Simulation summary

At the MACE-MPA-0 (machine-learned potential) level, tetragonal AgTe₂Se (I4/mmm) (remark: doubtful: the cell and its end members may not have kept one structure) shows an energy of mixing from AgTe3 and AgSe3 in the Im-3m structure of -13.34 meV/atom.